Computed values

[DFT-HSE06] VRu2Hg (space group Fm-3m), at 10 GPa: wavenumber of the lowest-lying optical phonon at the Brillouin zone centre (negative if imaginary) = 146.6 cm^-1
[DFT-PBEsol] post-perovskite magnesium metagermanate (space group Cmcm), +0.75% uniaxial strain along [010]: wavenumber of the lowest-lying optical phonon at the Brillouin zone centre (negative if imaginary) = 120.4 cm^-1, ε∞ (isotropic average) = 4.025, orientationally averaged refractive index in the long-wavelength limit = 2.006 [lab value: unstrained MgGeO3 (phase not stated): refractive index = 1.755 (at 589 nm, middle principal value)]
[rVV10] TiTaS3Se (space group P3m1): wavenumber of the lowest-lying optical phonon at the Brillouin zone centre (negative if imaginary) = 28.48 cm^-1
[DFT-PBEsol] SnV3CGe3 (space group P3m1), on the lattice of SnSi3CGe3: wavenumber of the lowest-lying optical phonon at the Brillouin zone centre (negative if imaginary) = -45.42 cm^-1
[PET-MAD-S 1.6 (machine-learned potential)] ordered Mg0.25Cd0.5Hg0.25Se (space group I-42m), +2.4% biaxial strain in the (001) plane, other dimensions held: wavenumber of the lowest-lying optical phonon at the Brillouin zone centre (negative if imaginary) = 37.84 cm^-1
[PET-OMat-S (machine-learned potential)] YInSc2Te2 (space group P4mm): wavenumber of the lowest-lying optical phonon at the Brillouin zone centre (negative if imaginary) = 25.35 cm^-1
[DFT-r2SCAN] barium indate (Ba2In2O5) (space group Ima2), +1% biaxial strain in the (001) plane: wavenumber of the lowest-lying optical phonon at the Brillouin zone centre (negative if imaginary) = 80.90 cm^-1, ε∞ (isotropic average) = 4.176, orientationally averaged refractive index in the long-wavelength limit = 2.044
[DFT-PBEsol] ordered Mg0.4Zn0.6S0.8Se0.2 (space group I-4m2): wavenumber of the lowest-lying optical phonon at the Brillouin zone centre (negative if imaginary) = 53.24 cm^-1, ε∞ (isotropic average) = 5.398, orientationally averaged refractive index in the long-wavelength limit = 2.323, ne − no = -0.036